First-principles data

Within r2SCAN, Cl trapped at a vacancy of N in Ti2AlN in P63/mmc (Cl next to 6 Ti) is found to have a shortest Cl-Ti distance of 2.27 Å and a distance of Cl from the nearest ideal N site (a vacated one) of 0.00 Å.